Simulation summary

- LaNiGeN (P4/nmm): r2SCAN meta-GGA mean atomic volume 16.0 Å³/atom
- La₃In₂Ga intermetallic (P3̄m1): r2SCAN meta-GGA a-axis lattice constant 5.506 Å, unit cell dimension c 6.773 Å, density ρ 6.686 g/cm3, ⟨dNN⟩ 3.342 Å, shortest interatomic distance 3.338 Å
- magnesium cadmium zinc telluride (Mg₂Cd₂ZnTe₅) (Cm), neutral interstitial Cu, 40-atom cell: r2SCAN meta-GGA maximum change in position of a host atom 0.178 Å
- RhCo5Ni4 (P1), Cu substituting for Ni (site 2 of 4), 1 in 12: DFT (PBEsol) energy of substitution 0.31 eV
- TaMo3 (Immm): DFT (PBEsol) bulk modulus B0 264 GPa
- Ir₂Ni intermetallic (Pnma), (001) surface, 3.9 Å film: r2SCAN+SOC calculated energy gap 0.00 eV
- calcium aluminum phosphide (Ca₃Al₂P₄) (C2/c), Se on the P site (6-fold site), 1 in 16: HSE06 hybrid DFT calculated maximum bandgap in the neighbourhood of the Fermi energy 1.873 eV, calculated energy gap between occupied and unoccupied states 0.000 eV
- InGa₂P₂As (Pmm2), Si on the As site (next to 4 Ga), 1 in 4: HSE06 hybrid DFT (remark: doubtful: it includes the strain energy of another functional's geometry) energy of substitution 2.03 eV
- titanium dichloride (TiCl₂) (C2/m), 2D form, 1 layer: PBEsol+DMFT long-time d-shell moment in the paramagnet (maximum over sites) 0.159 μ_B, largest unscreened (instantaneous) d-shell local moment 1.556 μ_B
- calcium nickel silicide (CaNiSi₂) (P6₃/mmc), (112̄0) surface, 5.8 Å film: HSE06 hybrid DFT calculated energy gap 0.00 eV
- Zr₃Cu₄Al₂ intermetallic (C2/m), (110) surface, 7.6 Å film: r2SCAN meta-GGA surface energy γ 1.90 J m-2
- rhombohedral Bi (R-3m), Sr substituting for Bi, 1 in 32: HSE06 hybrid DFT (remark: doubtful) energy of substitution -0.96 eV